r2SCAN+rVV10//rev-vdW-DF2 gives Ir(hfac)(CO)2* → Ir(CF3C(O)CC(CF3)O)(CO)2* + H* on Ir(111) at 5.6 CO per nm² precoverage (1.61 nm² cell, hfac: hexafluoroacetylacetonate) (remark: the same calculation in rev-vdW-DF2 missed its lab check on clean surfaces' barriers; it binds differently on the clean surface) a ΔΔE_TS (covered − clean, each vs. gas phase) of 0.93 eV. optB88-vdW//rev-vdW-DF2 predicts that RhH(PF3)4* → RhH(PF3)3* + PF3* on CO-precovered Rh(111) (5.7 CO/nm²) (1.57 nm² surface supercell) (remark: the same calculation in rev-vdW-DF2 missed its lab check on clean surfaces' barriers; it binds differently on the clean surface; the clean surface's value is doubtful) has a ΔΔE_TS (covered − clean, each vs. gas phase) of 0.02 eV. optB88-vdW//rev-vdW-DF2 gives the reaction Ru(chd)(CO)3* → Ru(CO)3* + chd* on Ru(10-15) precovered with 5.9 O per nm² (1.69 nm² cell, chd: 1,3-cyclohexadiene) (remark: the same calculation in rev-vdW-DF2 missed its lab check on clean surfaces' barriers; the barrier may be far too high, as the path may not begin at the reactant's lowest pose; the layer rearranges into a higher form than its reference, and a lower one may exist; the search may have missed a lower arrangement of the layer; the clean surface was searched harder than the layer; DFT didn't follow the whole path; it binds differently on the clean surface; the clean surface's value is doubtful) a ΔΔE_TS (covered − clean, each vs. gas phase) of 2.02 eV. rev-vdW-DF2 predicts that dissociation of adsorbed SiH2Cl2 into SiH2Cl* and Cl* on Si-terminated CoSi2(111) bearing 0.7 ⁱPr-DAD per nm² (1.49 nm² cell, iPr-dad: 1,4-diisopropyl-1,4-diazabutadiene) (remark: this method missed its lab check on clean surfaces' barriers; the clean surface was searched harder than the layer; the clean surface's cell may differ in width; it binds differently on the clean surface) has a ΔΔE_TS (covered − clean, each vs. gas phase) of -0.30 eV. r2SCAN+rVV10//rev-vdW-DF2 gives the surface reaction Ta(CH3)3Cl2* → Ta(CH2)(CH3)2Cl2* + H* on silicon-terminated TaSi2(10-12) precovered with 3.9 N(CH3)2/nm² (1.53 nm² surface supercell) (remark: the same calculation in rev-vdW-DF2 missed its lab check on clean surfaces' barriers; the surface itself rearranges; the layer rearranges into a higher form than its reference, and a lower one may exist; getting through the layer probably has a higher barrier; it binds differently on the clean surface) a ΔΔE_TS (covered − clean, each vs. gas phase) of 1.80 eV. RPBE//rev-vdW-DF2 gives the reaction SiH3Cl* → SiH2Cl* + H* on Si-terminated tetragonal WSi2(112) precovered with 12.9 O per nm² (1.24 nm² cell) (remark: the surface itself rearranges; may include a further rebuilding of the surface; it binds differently on the clean surface; the clean surface's value is doubtful) a ΔΔE_TS (covered − clean, each vs. gas phase) of 1.21 eV. r2SCAN+rVV10//rev-vdW-DF2 predicts that the reaction Ni(CH2CHCH2)2* → Ni(CH2CHCH2)* + CH2CHCH2* on Al/Ni-terminated NiAl(110) precovered with 6.4 CH3 per nm² (0.94 nm² surface supercell) (remark: the same calculation in rev-vdW-DF2 missed its lab check on clean surfaces' barriers; the barrier may be far too high, as the path may not begin at the reactant's lowest pose; the layer rearranges into a higher form than its reference, and a lower one may exist; it binds differently on the clean surface) has a ΔΔE_TS (covered − clean, each vs. gas phase) of 1.39 eV. RPBE//rev-vdW-DF2 gives the reaction Ni(dmap)2* → Ni(CH3N(CH3)CH2C(CH3)O)(dmap)* + H* on Ni/Si-terminated NiSi(111) precovered with 1.3 dmap per nm² (1.54 nm² cell, dmap: 1-dimethylamino-2-propoxide) (remark: the barrier may be far too high, as the path may not begin at the reactant's lowest pose; the clean surface was searched harder than the layer) a ΔΔE_TS (covered − clean, each vs. gas phase) of 0.67 eV. r2SCAN+rVV10//rev-vdW-DF2 gives AlI3* → AlI2* + I* on Al/Sc-terminated Al3Sc(111) with 3.0 Cp/nm² preadsorbed (2.03 nm² surface supercell) (remark: the same calculation in rev-vdW-DF2 missed its lab check on clean surfaces' barriers; may include a further rebuilding of the surface; it binds differently on the clean surface; the clean surface's cell may differ in width) a ΔΔE_TS (covered − clean, each vs. gas phase) of 1.76 eV. optB88-vdW//rev-vdW-DF2 predicts that the surface reaction MoOCl3(ads) + B(ads) → MoOCl2(ads) + BCl(ads) on Mo(110) bearing 23.2 preadsorbed B per nm² (1.12 nm² surface supercell) (remark: the same calculation in rev-vdW-DF2 missed its lab check on clean surfaces' barriers; the clean surface's value is doubtful) has a ΔΔE_TS (covered − clean, each vs. gas phase) of 0.99 eV. RPBE//rev-vdW-DF2 predicts that Si2H6* dissociation to 2 SiH3* on the Si termination of Mo3Si(110), precovered with 5.9 I per nm² (1.35 nm² surface supercell) (remark: the layer rearranges into a higher form than its reference, and a lower one may exist; it binds differently on the clean surface; the clean surface's value is doubtful) has a ΔΔE_TS (covered − clean, each vs. gas phase) of 3.66 eV. RPBE//rev-vdW-DF2 predicts that the reaction IrCl(CO)3* → IrCl(CO)2* + CO* on Al/Ir-terminated IrAl(110) precovered with 2.0 CH3CH(CH2)CH3 per nm² (1.02 nm² surface supercell) (remark: the clean surface's value is doubtful; further bonds break past the saddle) has a ΔΔE_TS (covered − clean, each vs. gas phase) of 0.37 eV.